With RPBE//rev-vdW-DF2, we obtain for the HCOOH* → CHOH* + O* step on an Ru(10-15) slab with 2.4 Me-amd per nm² already adsorbed (1.69 nm² cell, Me-amd: N,N'-dimethylacetamidinate) (remark: any barrier to entering the layer is left out) an apparent activation barrier, referenced to the gas-phase reactant of 1.51 eV.